First-principles data

According to revPBE, beta1-trinickel silicide (external pressure of 5 GPa) (remark: doubtful) has a density of states within about 0.2 eV of the Fermi level of 0.479 states/eV per atom.

At the DFT-PBEsol level, MoCd<sub>2</sub>SiO<sub>6</sub> [Fm-3m, no. 225] shows a density of states within about 0.2 eV of the Fermi level of 0.330 states/eV per atom and a spin polarisation near the Fermi level of 67.76 %.